Computed values

N on O's site in amorphous InGaZnO4 of low density (4.75 g/cm³), at an O site originally bonded to Ga at 1.84 Å, In at 2.04 Å, In at 2.11 Å / HISS (remark: a learned potential made the glass; not checked against measurements, and a related check on crystals missed; one site in one model) / transition level (+1/−1) below E_c 0.81 eV / transition level (+1/−1) above E_v 2.56 eV